[r²SCAN molecular dynamics] surface obtained by adding 14.3 S atoms per nm² to bare Mo(110), recoil ejection of S from the surface, single recoil event of 6.231 eV, outermost S knocked outward at 0° to the surface normal, 1 S-Mo bond to the substrate, 0.84 nm² supercell at 0 K: displacement of S along the outward surface normal after 127.18 fs = 3.55 Å